Calculated properties

amorphous In-Ga-Zn oxide (In:Ga:Zn = 3:2:1), In atom (neighbours O at 2.07, 2.13, 2.26 and 2.29 Å; nearest metal Zn at 2.93 Å; 1.61 Å from the defect) with the most spin in its sphere at an O vacancy (charge +1; the missing O was bonded to 3 In and 1 Ga; nearest metals In at 1.6 Å, Ga at 2.0 Å, In at 2.5 Å, In at 2.7 Å and Zn at 3.3 Å) by HSE06 on r²SCAN geometries (remark: not checked against measurements; a learned potential made the glass; it may ionize in a larger cell; this method's Ga and In couplings were 30 to 70% too small in two measured radicals; the isotropic part lacks core polarization; this form is never the stable one in HSE06) → isotropic ¹¹⁵In hyperfine coupling 3323 MHz, principal ¹¹⁵In hyperfine value (smallest in size) 3295 MHz, principal ¹¹⁵In hyperfine value (middle in size) 3297 MHz, principal ¹¹⁵In hyperfine value (largest in size) 3379 MHz
low-density a-InGaZnO4 (ρ = 4.75 g/cm³), In atom (neighbours O at 2.05, 2.11, 2.12, 2.16 and 2.23 Å; nearest metal In at 3.28 Å; 4.94 Å from the defect) at an O vacancy (charge +1; the missing O was bonded to 1 In and 2 Zn; nearest metals In at 1.9 Å, Zn at 2.4 Å, Zn at 2.7 Å, Ga at 3.2 Å and Ga at 3.4 Å) by HSE06 on r²SCAN geometries (remark: not checked against measurements; a learned potential made the glass; this method's Ga and In couplings were 30 to 70% too small in two measured radicals; the isotropic part lacks core polarization; this form is never the stable one in HSE06) → isotropic ¹¹⁵In hyperfine coupling 164 MHz, principal ¹¹⁵In hyperfine value (smallest in size) 163 MHz, principal ¹¹⁵In hyperfine value (middle in size) 164 MHz, principal ¹¹⁵In hyperfine value (largest in size) 166 MHz